Simulation summary

Task: estimate the optB86b-vdW result for a bilayer of HfSSe (S-Hf-Se from the bottom) on GaSe in AbbA AbC stacking (stacking listed bottom to top, anions in uppercase, layers strained to a common in-plane lattice constant) (remark: not checked against measurements; sensitive to the choice of valence shells).
Answer: energy relative to AbbA BcA stacking 69.16 meV per unit cell and interlayer spacing between the facing atomic planes 3.652 Å

Task: estimate the optB86b-vdW result for a parallel bilayer of CdCl2 on GaSe in AbbA AbC stacking (stacking listed bottom to top, anions in uppercase, layers strained to a common in-plane lattice constant) (remark: not checked against measurements; sensitive to the choice of valence shells).
Answer: energy relative to AbbA BcA stacking 62.77 meV per unit cell and interlayer spacing between the facing atomic planes 3.723 Å

Q: What does r²SCAN+rVV10 give for a parallel bilayer of CdI2-type ZnCl2 on GaS with its upper layer shifted 7/12 of the cell's long diagonal from AbbA AbC stacking (letters read from the bottom, capitals for anions, all layers strained to one lattice, AbbA BcA stacking at 1/3) (remark: not checked against measurements)?
A: The energy relative to AbbA BcA stacking is 7.00 meV per unit cell, the interlayer spacing between the facing atomic planes is 3.208 Å and the electrostatic potential step (vacuum above minus below) is 72.7 mV.